Q: What does MACE-MPA-0+D3(BJ) (machine-learned potential) give for a neutral Li interstitial in 1T-HfS2 (space group P-3m1) (under -1% of biaxial strain in the (0001) plane, 27-atom cell, Hf-rich)?
A: The ΔEf is -2.09 eV.